First-principles data

r2SCAN + one-dimensional multiphonon theory with HSE06 coupling predicts that interstitial rhodium (Rh(i)) in wurtzite GaN (P63mc) (net spin 1 μB at charge +2 and 2 μB at charge +1) (remark: other routes probably dominate; depends on where the coupling is taken; such values missed their lab check badly, and real capture can be far faster) has an electron trapping cross-section at 300 K, direct multiphonon mechanism, trap charge +2 before capture of 1.4e-15 cm².

DD-r2SCAN + one-dimensional multiphonon theory with HSE06 coupling gives magnesium on a lattice site (Mg(Si)) in diamond cubic Si (net spin 1 μB at charge -1 and 0 μB at charge -2) (remark: the carrier changes its orbital on the way; such values missed their lab check badly, and real capture can be far faster) an electron trapping cross-section at 300 K, direct multiphonon mechanism, trap charge -1 before capture of 1.8e-17 cm².

HSE06 + one-dimensional multiphonon theory gives P on O's site in α-Al2O3 (R-3c) (net spin 0 μB at charge +1 and 1 μB at charge 0) (remark: a lower electronic state was found; other routes probably dominate; such values missed their lab check badly, and real capture can be far faster) an electron trapping cross-section at 300 K, direct multiphonon mechanism, trap charge +1 before capture of 2.5e-16 cm², an electron trapping cross-section at 150 K, direct multiphonon mechanism, trap charge +1 before capture of 3.5e-16 cm², an electron trapping cross-section at 450 K, direct multiphonon mechanism, trap charge +1 before capture of 2.8e-16 cm², a direct multiphonon electron capture coefficient at 300 K for the defect in charge state +1 of 4.7e-09 cm³/s and a thermal activation energy of σ_n near 300 K, electron capture at q = +1 of 0.00 eV.

r2SCAN + one-dimensional multiphonon theory with HSE06 coupling gives substitutional osmium on the hafnium site (Os(Hf)) in monoclinic HfO2 (net spin 3 μB at charge +1 and 2 μB at charge 0) (remark: from an extrapolated curve; other routes probably dominate; such values missed their lab check badly, and real capture can be far faster) an electron trapping cross-section at 300 K, direct multiphonon mechanism, trap charge +1 before capture of 2e-22 cm².

HSE06 + one-dimensional multiphonon theory gives Sn on Ga's site next to interstitial H in InGaZnO4 (P2/m) (with its cations ordered, net spin 1 μB at charge +1 and 0 μB at charge 0, in a metastable form at charge +1) (remark: one charge is never the lowest (negative U); the pair isn't bound at some charges; one vibration describes it poorly; near or past the s-wave limit, so it only shows fast capture; such values missed their lab check badly, and real capture can be far faster) an electron trapping cross-section at 300 K, direct multiphonon mechanism, trap charge +1 before capture of 1e-12 cm², an electron trapping cross-section at 150 K, direct multiphonon mechanism, trap charge +1 before capture of 2.2e-12 cm², an electron trapping cross-section at 450 K, direct multiphonon mechanism, trap charge +1 before capture of 6e-13 cm², a direct multiphonon electron capture coefficient at 300 K for the defect in charge state +1 of 2.3e-05 cm³/s and a thermal activation energy of σ_n near 300 K, electron capture at q = +1 of -0.03 eV.

r2SCAN + one-dimensional multiphonon theory with HSE06 coupling gives substitutional aluminum on the silicon site (Al(Si)) in α-quartz SiO2 (net spin 1 μB at charge 0 and 0 μB at charge -1) (remark: from an extrapolated curve; near or past the s-wave limit, so it only shows fast capture; depends on where the coupling is taken; such values missed their lab check badly, and real capture can be far faster) a hole capture cross section by direct multiphonon emission at 300 K for the defect in charge state -1 of 5.5e-13 cm².

r2SCAN + one-dimensional multiphonon theory with HSE06 coupling gives substitutional molybdenum on the silicon site (Mo(Si)) in 4H-SiC (on the quasi-cubic site of Si, net spin 1 μB at charge +1 and 2 μB at charge 0) (remark: from an extrapolated curve; other routes probably dominate; such values missed their lab check badly, and real capture can be far faster) a hole capture cross section by direct multiphonon emission at 300 K for the defect in charge state 0 of 5.8e-18 cm².

HSE06 + one-dimensional multiphonon theory predicts that substitutional magnesium on the silicon site (Mg(Si)) in β-Si3N4 (net spin 2 μB at charge 0 and 1 μB at charge -1) (remark: from an extrapolated curve; near or past the s-wave limit, so it only shows fast capture; such values missed their lab check badly, and real capture can be far faster) has a hole capture cross section by direct multiphonon emission at 300 K for the defect in charge state -1 of 4.3e-12 cm², a hole capture cross section by direct multiphonon emission at 150 K for the defect in charge state -1 of 8.7e-12 cm², a hole capture cross section by direct multiphonon emission at 450 K for the defect in charge state -1 of 2.7e-12 cm², a direct multiphonon rate coefficient for hole capture at T = 300 K into the defect with initial charge q = -1 of 4.9e-05 cm³/s and an apparent activation energy E_σ for hole capture at charge -1, from the cross-section near 300 K of -0.03 eV.

r2SCAN + one-dimensional multiphonon theory with HSE06 coupling gives the tin–hydrogen complex (Sn(Ge)–H(i)) in diamond-cubic Ge (net spin 1 μB at charge 0 and 0 μB at charge -1) (remark: one charge is never the lowest (negative U); the carrier changes its orbital on the way; from an extrapolated curve; near or past the s-wave limit, so it only shows fast capture; such values missed their lab check badly, and real capture can be far faster) a hole capture cross section by direct multiphonon emission at 300 K for the defect in charge state -1 of 1.5e-13 cm².

r2SCAN + one-dimensional multiphonon theory with HSE06 coupling gives a vacancy of Al in wurtzite AlN (P63mc) (net spin 2 μB at charge +1 and 3 μB at charge 0) (remark: may be a broken-symmetry spin state; such values missed their lab check badly, and real capture can be far faster) a hole capture cross section by direct multiphonon emission at 300 K for the defect in charge state 0 of 4.3e-15 cm².